* CHOH adsorbed on Ru(101̄5) already carrying 5.9 C₂H₅ adsorbates per square nanometre, 1.35 nm² cell: rev-vdW-DF2 (remark: the layer rearranges into a higher form than its reference, and a lower one may exist; the layer has a lower arrangement that the search missed; the search may have missed a lower arrangement of the layer) net Bader charge on the adsorbate -0.30 e, work function change on adsorption 0.17 eV, highest harmonic wavenumber of the adsorbate 3197 cm-1
* iPr-amd adsorbed on Al-terminated Ni2Al3(10-11), iPr-amd: N,N'-diisopropylacetamidinate: r2SCAN+rVV10//rev-vdW-DF2 (remark: the same calculation in rev-vdW-DF2 missed its lab check) formation energy (against CH4(g), NH3(g) and H2(g)) 5.02 eV